Calculated properties

wurtzite GaN (space group P63mc), Al on Ga's site next to Mn on Ga's site, charge -1, spin 5/2, about C1 symmetry, nucleus: Ga with 4 N at 1.90 to 1.96 Å, 3.2 Å from the atom with the most spin, mean of 2 alike
functional: PBEsol on HSE06 geometries
remark: the isotropic part lacks core polarization
⁶⁹Ga isotropic hyperfine coupling: 12.2 MHz
⁶⁹Ga anisotropic hyperfine parameter b (A∥ = a + 2b): 0.58 MHz